Ce-doped InGaZnO₄ (R3m, 11.1% of Zn sites substituted, 1.4×10²¹ cm⁻³), crystal with separate Ga and Zn layers, neutral dopants in a periodic supercell, undoped r2SCAN lattice parameters, without SOC
functional: LAK on r2SCAN geometries
remark: not checked against measurements
mean energy of the second-lowest majority-spin Ce f level in the conduction band (above the valence band edge): 5.08 eV
bottom of the second-lowest majority-spin Ce f level in the conduction band (above the valence band edge): 4.21 eV
top of the second-lowest majority-spin Ce f level in the conduction band (above the valence band edge): 5.69 eV
filling of the second-lowest majority-spin Ce f level in the conduction band: 0.0 %
share on Ce of the second-lowest majority-spin Ce f level in the conduction band: 78 %